DFT-PBEsol gives a kink in the [11̄1]-oriented step on the (110) surface of cubic ruthenium aluminide in Pm3̄m, No. 221 (unreconstructed vicinal (10 7 2̄) surface, kink spacing 12.0 Å, terrace width 8.9 Å, kink with 0.5 extra Al atoms relative to bulk and terraces) an additional missing neighbours per kink compared with the unkinked step (within 3.09 Å) of 0.67.